First-principles data

According to r²SCAN+U, Cd2FeSbO6 [R3] has a heat of formation of -1.60 eV per atom.
At the r²SCAN+rVV10 level, GeK2SSe2 [C2/m, No. 12] shows a heat of formation of -1.04 eV per atom.
According to r²SCAN+rVV10, AgGa4S7 [Pmn2_1, No. 31] has a heat of formation of -0.58 eV per atom.
According to DFT (r2SCAN), Ca2CuO2I [R-3m] has a heat of formation of -2.15 eV per atom.
According to DFT (r2SCAN), FNaO4VY [C2/m, No. 12] has a heat of formation of -3.17 eV per atom.
According to r²SCAN+rVV10, As2Ra3S8 [P-3m1, No. 164] has a heat of formation of -1.29 eV per atom.
At the DFT (r2SCAN) level, CuFe3Rh12 [P4/mmm, No. 123] shows a heat of formation of -0.06 eV per atom.
According to DFT (r2SCAN), RbMgH3 [R-3m] has a heat of formation of -0.33 eV per atom.
At the DFT (r2SCAN) level, Ca2GaIn3Zn4 [P-4m2, No. 115] shows a heat of formation of -0.31 eV per atom.
According to DFT (r2SCAN), CaCdPH [P63mc] has a heat of formation of -0.70 eV per atom.
According to DFT (r2SCAN), Li4Np3Se8Y [R-3m, No. 166] has a heat of formation of -1.80 eV per atom.
At the r²SCAN+rVV10 level, C10H12N2O4Zn [P2/c, No. 13] shows a heat of formation of -0.43 eV per atom.
At the DFT (r2SCAN) level, O2Pu2Tl [I4/mmm, No. 139] shows a heat of formation of -2.36 eV per atom.
At the DFT (r2SCAN) level, Ge3La [P6_3/mmc, No. 194] shows a heat of formation of -0.48 eV per atom.
At the DFT (r2SCAN) level, GdZn3 [Cmcm, No. 63] shows a heat of formation of -0.37 eV per atom.
According to DFT (r2SCAN), CdNi4Pr [F-43m, No. 216] has a heat of formation of -0.22 eV per atom.
According to DFT (r2SCAN), F6NbRb2 [P-3m1, No. 164] has a heat of formation of -3.27 eV per atom.
According to DFT (r2SCAN), MnPd2Sn4 [R-3m, No. 166] has a heat of formation of -0.30 eV per atom.
According to DFT (r2SCAN), Ti3FeCo2 [P-3m1] has a heat of formation of -0.35 eV per atom.
According to DFT (r2SCAN), La2Rh4Sb3Sn [P-4m2, No. 115] has a heat of formation of -0.93 eV per atom.
At the r²SCAN+U level, CrF6Np [C2/m, No. 12] shows a heat of formation of -3.53 eV per atom.
At the DFT (r2SCAN) level, As4Ca2CeHf [P2/m, No. 10] shows a heat of formation of -1.42 eV per atom.
At the DFT (r2SCAN) level, BaPdZn [P63/mmc] shows a heat of formation of -0.55 eV per atom.
At the r²SCAN+rVV10 level, Cl8H2HfK [P-1, No. 2] shows a heat of formation of -1.47 eV per atom.